Simulation summary

La2O3(0001) (A-type sesquioxide structure) covered by Pt(001) was studied in r2SCAN+rVV10 with HSE06 band edges, where its electron barrier height equals 2.98 eV.